{"formula": "CsO2Cl", "sg": "Cmcm", "xc": "GLLB-SC", "remark": "doubtful: the differences between the cells may be largely numerical noise or rounding", "electron effective mass m* [mₑ]": 1.10}
{"formula": "ilmenite-type MgGeO3", "sg": "R-3", "case": "uniaxial [0001] strain of +0.5%", "xc": "PBEsol", "electron effective mass m* [mₑ]": 0.33}
{"formula": "cesium barium zinc selenide Cs2BaZn2Se4", "sg": "C2/m", "xc": "PBEsol+U", "electron effective mass m* [mₑ]": 0.24}
{"formula": "LiNbO3-type LiTaO3", "case": "[0001], [11-20] shear strain component = +2.25%", "xc": "HSE06", "electron effective mass m* [mₑ]": 0.87}
{"formula": "C6H12N3OP", "sg": "R3m", "case": "at 4 GPa", "xc": "HSE12s", "electron effective mass m* [mₑ]": 0.89}
{"formula": "lutetium cobalt gallium oxide LuCoGaO4", "sg": "Cm", "case": "at 3 GPa", "xc": "PBEsol", "electron effective mass m* [mₑ]": 0.42}
{"formula": "ilmenite-type ZnTiO3", "sg": "R-3", "case": "-1% uniaxial strain along [0001]", "xc": "LDA", "electron effective mass m* [mₑ]": 3.19}
{"formula": "C2N2O6S2", "sg": "C2/c", "case": "at 6 GPa", "xc": "HSE06+D3(BJ)", "electron effective mass m* [mₑ]": 2.79}
{"formula": "barium aluminum oxide Ba2Al2O5", "sg": "P4/mmm", "case": "lattice fixed to that of Ba2Sc2O5", "xc": "LDA", "electron effective mass m* [mₑ]": 0.32}
{"formula": "NaBaTiBiO6", "sg": "F-43m", "case": "+1% (001) biaxial strain, out-of-plane dimension fixed", "xc": "BLYP", "remark": "doubtful", "electron effective mass m* [mₑ]": 0.34}
{"formula": "C16H11BrO", "sg": "P21/c", "case": "at 1 GPa", "xc": "r2SCAN+D3(BJ)", "remark": "doubtful", "electron effective mass m* [mₑ]": 7.58}
{"formula": "scandium gallium indium nitride ScGa2InN4", "sg": "Pmm2", "xc": "PBEsol", "electron effective mass m* [mₑ]": 0.23}
{"formula": "niobium tin sulfide Nb2Sn3S10", "sg": "C2/m", "case": "[010], [100] shear strain component = +3%", "xc": "optB88-vdW", "electron effective mass m* [mₑ]": 0.91}
{"formula": "potassium sodium vanadium selenide KNa2VSe4", "sg": "I-42m", "xc": "rSCAN", "electron effective mass m* [mₑ]": 1.06}
{"formula": "C10H3Br2Cl2IN2", "sg": "P1", "case": "at 2 GPa", "xc": "PBEsol+D3(BJ)", "remark": "doubtful", "electron effective mass m* [mₑ]": 2.81}
{"formula": "silver thallium zirconium sulfide Ag3TlZrS4", "sg": "P-43m", "case": "(001) plane strained biaxially by +1%", "xc": "HSE06", "electron effective mass m* [mₑ]": 0.65}
{"formula": "Hf2SnSSe5", "sg": "P3m1", "case": "+2% (0001) biaxial strain, out-of-plane dimension fixed", "xc": "HSE06+D3", "electron effective mass m* [mₑ]": 0.46}
{"formula": "fergusonite LuNbO4", "case": "uniaxial [010] strain of +2%", "xc": "HSE12s+SOC", "remark": "doubtful", "electron effective mass m* [mₑ]": 1.39}
{"formula": "SbS2", "sg": "C2/m", "case": "+3% biaxial strain in the (001) plane", "xc": "r2SCAN+D3(BJ)", "electron effective mass m* [mₑ]": 0.83}
{"formula": "La2TaN3O", "sg": "Immm", "xc": "HSE06", "remark": "doubtful", "electron effective mass m* [mₑ]": 0.29}
{"formula": "silver gold cadmium oxide Ag3AuCd2O8", "sg": "P-1", "case": "(010) plane strained biaxially by -2.4%", "xc": "PBEsol", "remark": "doubtful", "electron effective mass m* [mₑ]": 1.16}
{"formula": "ordered Ga0.6Al0.4As", "sg": "I-4m2", "case": "uniaxial [100] strain of -1.5%", "xc": "r²SCAN", "electron effective mass m* [mₑ]": 0.10}
{"formula": "C4H6O2", "sg": "P21/c", "case": "at 3 GPa", "xc": "rMS-RPBEl", "remark": "doubtful", "electron effective mass m* [mₑ]": 6.43}
{"formula": "calcium aluminum telluride CaAl2Te4", "sg": "I422", "case": "(110) plane strained biaxially by +3%", "xc": "PBEsol", "electron effective mass m* [mₑ]": 0.29}